DFT results

crystal	symmetry	system	theory	remark	result
NbAu2Ag	R3m	(11-20) surface, 4.4 Å film	r2SCAN	-	D(E) averaged from about 0.2 eV below to about 0.2 eV above EF 0.606 states/eV per atom
Mg3SnSSe3	Cm	-	MN15	-	strong optical absorption onset E_onset at 10 μm⁻¹ 4.099 eV; spectral reflectance at 589 nm 20.95 %; RI at 589 nm 2.688; imaginary refractive index (589 nm) 0.000; RI at 193 nm 3.051; imaginary refractive index (193 nm) 2.051
Zr3C2N	-	(10-10) slab, t_film ≈ 8 Å, surface ∥ parent {211}_cubic, outermost C → Si	r2SCAN	-	WF 4.4 eV
LiCaUF8	I-4	Mo substituting for U, 1 in 4	PBEsol	doubtful	ΔE_sub 5.6 eV